tetragonal Cs2 Fe1 Mg1 O4 (I-4, no. 82) | r2SCAN+U | max. atomic moment: 3.13 Bohr magnetons | saturation magnetic polarisation J_s: 0.00 T | FM stabilisation energy against the most favourable competing order: -1.5 meV per magnetic atom
Mn8Fe3Ni5 (Pm-3m) | r²SCAN | volume per atom: 12 Å³/atom
rhombohedral Cd1 H3 Li1 O3 (R3c, no. 161) | r2SCAN+D4 | heat of formation: -1.3 eV per atom
trigonal As1 Ca1 H1 Zn1 (P3m1, no. 156) | GGA-PBE | heat of formation: -0.6 eV per atom
triclinic Hg1 O3 V1 (P-1, no. 2) | r2SCAN+rVV10 | shear modulus G: 22 GPa | E-modulus: 59 GPa
rhombohedral Co1 Fe2 O6 Ru1 (R3, no. 146) | r2SCAN+U | calculated band-gap energy: 0.4 eV
Cs3GdI2Cl4 (C2/c) | GGA-PBE | crystallographic density D_x: 3.19 g/cc | energy relative to competing phases: 17 meV atom⁻¹ | crystal binding energy relative to isolated atoms: 3.40 eV per atom
triclinic Cu1 F6 Mn1 (P-1, no. 2) | r2SCAN+U (remark: the magnetic order is undecided) | max. atomic moment: 2.57 Bohr magnetons | saturation magnetic polarisation J_s: 0.00 T | FM stabilisation energy against the most favourable competing order: -9 meV per magnetic atom
KCoO2 (P4/mmm) | r2SCAN+U (remark: the magnetic order is undecided) | total magnetic moment per atom: 0.8 Bohr magnetons per atom
rhombohedral Ni3 S8 (R-3, no. 148) | GGA-PBE | volume per atom: 16 Å³/atom
tetragonal La1 Mg2 Si2 (P4/mmm, no. 123) | GGA-PBE | total magnetic moment per atom: 0.0 Bohr magnetons per atom
monoclinic As1 Ca2 N3 (C2/m, no. 12) | r2SCAN+rVV10 | crystallographic density D_x: 4.48 g/cc | energy relative to competing phases: 391 meV atom⁻¹ | crystal binding energy relative to isolated atoms: 4.13 eV per atom